Calculated properties

Crystal; Symmetry; System; Theory; Remark; Result
B3 aluminum phosphide; -; -; MS2; -; volume 20.5 Å³/atom
monoclinic ZrSnS4; C2/m; free-standing 2D crystal, 1 ML; rev-vdW-DF2; -; cleavage energy 0.29 J/m2
monoclinic ordered In0.25Ga0.25Al0.5Sb; Cm; (010)-oriented surface, film thickness 11.0 Å; DFT-r2SCAN; -; computed smallest direct gap 0.982 eV
orthorhombic ordered Si0.5Ge0.5; Imm2; (010)-oriented surface, 19.4 Å slab, dangling bonds saturated with H; DFT-HSE06; -; ionization energy 4.65 eV
monoclinic ordered In0.5Ga0.5Sb; Cm; -; DFT-PBEsol; -; "lattice constant a 6.311 Å; lattice constant b 5.724 Å; lattice constant c 6.266 Å"
trigonal TaWS4; P-3m1; Br-on-S substitution (site 4 of 4), 1/24 substitution; r²SCAN+D3(BJ); -; "lattice constant a 3.248 Å; lattice constant c 24.75 Å; mean distance from the doped site to its 3 nearest neighbours 2.652 Å; change in volume per atom 0.693 %"
hexagonal InVC2; P6_3mc; -; DFT-PBEsol; -; volume 13.6 Å³/atom
hexagonal PtAu; P-6m2; (11-20)-oriented surface, film thickness 9.7 Å; DFT-PBEsol; doubtful; density of states within about 0.2 eV of the Fermi level 0.661 states/eV per atom